bare Ru(0001) slab, C atom (bonded to H, O and 2 C; one of 4 alike) of intact adsorbed Ti(OiPr)4, at a coverage of 0.63/nm²
functional: PBEsol ΔSCF on r2SCAN+rVV10 geometries
remark: its lab check passed, but had no case like this
C 1s binding energy (referenced to the Fermi level, calibrated to one measured line): 286.11 eV

amorphous InGaZnO4 with 6.9 OH per nm², C atom (bonded to H and 2 C, and to Zn of the surface) of intact adsorbed Pt(MeCp)Me3, coverage 0.86 per nm²
functional: HSE06 ΔSCF on r2SCAN+rVV10 geometries
remark: its lab check passed, but had no case like this; one small patch, and a learned potential made the glass; the surface is metastable, as it has a lower form; partly dissociated, with a bond stretched by over 18%; a bond of the surface opens
C 1s core-level binding energy (CLBE, from the surface's pre-adsorption vacuum level, aligned to one measured peak): 288.90 eV

a single Mn adatom on diamond(111), with one H on each top C atom
functional: transition-state theory on rev-vdW-DF2
remark: the same calculation in r2SCAN+rVV10 missed its lab check on barriers; the prefactor is assumed, and may be tenfold off; only a scale, as the barrier is under 3 kT
rate constant k_hop(25 °C) per path, easiest direction: 6.2e+12 s⁻¹
rate constant k_hop(100 °C) per path, easiest direction: 7.8e+12 s⁻¹
rate constant k_hop(250 °C) per path, easiest direction: 1.1e+13 s⁻¹
rate constant k_hop(400 °C) per path, easiest direction: 1.4e+13 s⁻¹

a single Cr adatom at a B step (with a triangular microfacet) of Au(111)
functional: DFT-PBEsol
remark: the same calculation in r2SCAN+rVV10 missed its lab check on metal adatoms
Ead at the lower side of the step edge (isolated-atom reference, negative = stable): -3.464 eV